Calculated properties

With r2SCAN+rVV10, we obtain for hexagonal trinickel nitride an electronic density of states near the Fermi level (within about 0.2 eV) of 0.569 states/eV per atom.
Calculations on tetragonal BaLuCuFeO5 (P4mm) with r²SCAN (remark: not the ground state) yield an electronic density of states near the Fermi level (within about 0.2 eV) of 0.111 states/eV per atom, an electron spin polarization in an energy window around E_F of 32.27 % and a largest single-site spin moment (m_max) of 3.992 μ_B.
Calculations on tetragonal Ni3Cu5 (P4mm) (uniaxially strained by -1% along [110]) with r²SCAN yield an electronic density of states near the Fermi level (within about 0.2 eV) of 0.813 states/eV per atom, an energy relative to the unstrained structure of 0.933 meV/atom and a uniaxial normal stress (compression negative) of -2.119 GPa.
With optB88-vdW+SOC, we obtain for SrCoCuGa2 (P4/mmm) an electronic density of states near the Fermi level (within about 0.2 eV) of 0.415 states/eV per atom.
With LDA, we obtain for tetragonal Ag5Au2 (I4/mmm) an electronic density of states near the Fermi level (within about 0.2 eV) of 0.290 states/eV per atom.
With vdW-DF2, we obtain for rhombohedral Zn3N2 (trizinc dinitride) (R-3c) an electronic density of states near the Fermi level (within about 0.2 eV) of 0.050 states/eV per atom.
Calculations on rhombohedral Y2Hf2Co3 (R-3m) with r²SCAN yield an electronic density of states near the Fermi level (within about 0.2 eV) of 0.550 states/eV per atom.
With optB86b-vdW+SOC, we obtain for tetragonal CeCoSb2 (P4/nmm) (biaxially strained by +1.6% in the (110) plane) an electronic density of states near the Fermi level (within about 0.2 eV) of 1.295 states/eV per atom, a largest single-site spin moment (m_max) of 0.991 μ_B and a largest single-atom μ_orb (magnitude) of 0.090 μ_B.
With AM05, we obtain for orthorhombic YNiAlGa (Cmc21) an electronic density of states near the Fermi level (within about 0.2 eV) of 0.421 states/eV per atom.
With OFR2, we obtain for FePtPdMn (I-4m2) an electronic density of states near the Fermi level (within about 0.2 eV) of 0.503 states/eV per atom, a Fermi velocity averaged over the Fermi surface of 3.441 10⁵ m/s, an electron spin polarization in an energy window around E_F of 33.20 % and a largest single-site spin moment (m_max) of 3.683 μ_B.
Calculations on rhombohedral Al2B3N3P2 (R3m) with LAK yield an electronic density of states near the Fermi level (within about 0.2 eV) of 0.119 states/eV per atom.
Calculations on rhombohedral MoAgCl6 (R-3) (uniaxially strained by +1% along [1-100]) with r²SCAN yield an electronic density of states near the Fermi level (within about 0.2 eV) of 0.506 states/eV per atom, an electron spin polarization in an energy window around E_F of 100 %, a largest single-site spin moment (m_max) of 0.883 μ_B, an energy relative to the unstrained structure of 0.080 meV/atom and a uniaxial normal stress (compression negative) of 0.199 GPa.
With r²SCAN, we obtain for SrPt2GaAl (I-4m2) an electronic density of states near the Fermi level (within about 0.2 eV) of 0.439 states/eV per atom.
Calculations on tetragonal Fe7Pb (I4/mmm) with HSE06 (remark: doubtful: it relaxed to a cell whose proportions differ from the given one's by over 8%) yield an electronic density of states near the Fermi level (within about 0.2 eV) of 0.457 states/eV per atom, an electron spin polarization in an energy window around E_F of -51.64 % and a largest single-site spin moment (m_max) of 3.159 μ_B.
With SCAN, we obtain for cubic BaSrNiSbO6 (F-43m) an electronic density of states near the Fermi level (within about 0.2 eV) of 0.160 states/eV per atom.
Calculations on tetragonal MoPd7 (I4/mmm) (under biaxial strain of -2.25% in the (100) plane, other dimensions fixed) with HSE06 yield an electronic density of states near the Fermi level (within about 0.2 eV) of 0.617 states/eV per atom, an energy relative to the unstrained structure of 21.34 meV/atom and an average in-plane normal stress (+ tensile, − compressive) of -10.89 GPa.
With MS-PBEl, we obtain for tetragonal U3Si (triuranium silicide) (I4/mmm) (initial structure: Fmmm) an electronic density of states near the Fermi level (within about 0.2 eV) of 1.977 states/eV per atom.
Calculations on trigonal Ti5Mo (P-3m1) (at the lattice parameters of V5Mo) with LDA yield an electronic density of states near the Fermi level (within about 0.2 eV) of 1.438 states/eV per atom.
With BEEF-vdW, we obtain for tetragonal Cd2GeO4 (cadmium orthogermanate) (I4/mmm) (at the lattice parameters of Pb2GeO4) an electronic density of states near the Fermi level (within about 0.2 eV) of 0.235 states/eV per atom.
With BLYP, we obtain for tetragonal MgPdAu6 (I4/mmm) an electronic density of states near the Fermi level (within about 0.2 eV) of 0.294 states/eV per atom.
Calculations on hexagonal VSn (P6/mmm) with r2SCAN-L yield an electronic density of states near the Fermi level (within about 0.2 eV) of 0.811 states/eV per atom.
With LDA, we obtain for hexagonal FeB2 (iron diboride) (P6/mmm) an electronic density of states near the Fermi level (within about 0.2 eV) of 0.710 states/eV per atom, a Fermi velocity averaged over the Fermi surface of 3.180 10⁵ m/s, an electron spin polarization in an energy window around E_F of -33.62 % and a largest single-site spin moment (m_max) of 0.472 μ_B.
Calculations on tetragonal Ta5Mn4Ni (P4/mmm) (under an applied pressure of 16 GPa) with PBEsol+SOC yield an electronic density of states near the Fermi level (within about 0.2 eV) of 0.582 states/eV per atom.
With PBEsol, we obtain for V4Mn (R-3m) an electronic density of states near the Fermi level (within about 0.2 eV) of 1.081 states/eV per atom.
Calculations on orthorhombic In2GaS (Cmcm) (biaxially strained by -2% in the (010) plane) with r2SCAN+SOC yield an electronic density of states near the Fermi level (within about 0.2 eV) of 0.325 states/eV per atom.
With HSE06+D3(BJ), we obtain for trigonal VTiMoS6 (P3m1) (at the lattice parameters of WTiMoS6) (remark: doubtful: the average over energy may be far from the value at the Fermi level itself, and can even change the other way) an electronic density of states near the Fermi level (within about 0.2 eV) of 0.093 states/eV per atom.
With MN12-SX, we obtain for NbPtS4 (P2/m) an electronic density of states near the Fermi level (within about 0.2 eV) of 0.334 states/eV per atom.
With optB88-vdW, we obtain for orthorhombic LaFeCuAl5 (Imm2) (+6.75% [001]/[010] shear strain) an electronic density of states near the Fermi level (within about 0.2 eV) of 0.527 states/eV per atom, an energy relative to the unstrained structure of 12.10 meV/atom and a shearing stress of 3.199 GPa.
With r²SCAN, we obtain for InAl3N2As2 (Cm) (at 1.5 GPa) (remark: doubtful: the average over energy may be far from the value at the Fermi level itself, and can even change the other way) an electronic density of states near the Fermi level (within about 0.2 eV) of 0.041 states/eV per atom.
Calculations on hexagonal Nb4AlGeC2 (P-6m2) with mBEEF yield an electronic density of states near the Fermi level (within about 0.2 eV) of 0.342 states/eV per atom.
Calculations on GdAu6Si2 (P4/mmm) with PBEsol (remark: doubtful) yield an electronic density of states near the Fermi level (within about 0.2 eV) of 0.364 states/eV per atom.
Calculations on cubic Fe3In (Fm-3m) with v2-sregTM yield an electronic density of states near the Fermi level (within about 0.2 eV) of 1.060 states/eV per atom, a Fermi velocity averaged over the Fermi surface of 2.673 10⁵ m/s, an electron spin polarization in an energy window around E_F of -62.17 % and a largest single-site spin moment (m_max) of 2.478 μ_B.